Simulation summary

At the hybrid DFT (HSE06) level, ThCuKSeS2 (Cmcm, no. 63) shows an average volume per atom of 26.9 A^3/atom. According to DFT (r2SCAN), VCuO3(2 0 -1) (C2/m, no. 12) has a surface energy σ of 0.28 J/m². According to DFT (r2SCAN), Sc2AsP (P4/nmm, no. 129) has a ρ of 4.13 g/cc, a cohesive energy of the solid of 5.21 eV/atom and a density of states at the Fermi level of 0.115 per eV per atom. At the r2SCAN+rVV10 level, NH4Mo7S14·3NH3(0001) (P3, no. 143) shows a surface energy σ of 0.18 J/m².